DFT results

1. Ge3Si3N8 (space group Cc), neutral Si-on-Ge antisite (site 2 of 3), 28-atom cell: HSE06+D3(BJ) calculated widest gap near the Fermi level 4.716 eV, calculated gap between filled and empty levels 4.716 eV
2. InAlNSb (space group P3m1), neutral In vacancy, 36-atom cell, from the pure elements: PBEsol formation energy 0.9 eV
3. monoclinic As2Cr2I2V(001) slab (space group C2/m, no. 12), 12.2 Å slab: PBEsol work function 4.0 eV
4. trigonal AlAs3Ga3Sb(11-20) slab (space group P3m1, no. 156), 10.3 Å slab: PBE+D4 electron affinity 3.8 eV
5. trigonal ordered Ge0.25Si0.75 (space group P3m1, no. 156), Mg_{Si} (site 5 of 9), 1-in-27 replacement: MACE-MPA-0 (machine-learned potential) substitution energy 1.2 eV
6. tetragonal C2GeSi2Sn (space group I-4m2, no. 119), Bi_{Sn}, 1-in-5 replacement: AM05 density of states within about 0.4 eV of the Fermi level 0.186 states/eV per atom
7. cubic InNaPbPt(110) slab (space group F-43m, no. 216), 7.3 Å slab: PBE work function 2.7 eV
8. MgO (space group Fm-3m), neutral Mg vacancy, 54-atom cell, Mg-rich: PET-OMat-S (machine-learned potential) formation energy 7.8 eV
9. PbSi2C3 (space group P63mc): r2SCAN lattice constant a 3.281 Å, lattice constant c 16.42 Å
10. LuBiAl2O6 (space group R3), Sn substituting for Bi, 1 in 4: r2SCAN substitution energy 0.4 eV
11. rhombohedral LaNaOSe (space group R3m, no. 160), As_{Se}, 1-in-13 replacement: PBE lattice constant a 4.002 Å, lattice constant c 19.61 Å, mean distance from the doped site to its 6 nearest neighbours 2.948 Å, change in volume per atom 0.213 %
12. triclinic CSi22Sn (space group P1, no. 1): r2SCAN (remark: doubtful) electron effective mass 0.29 m_e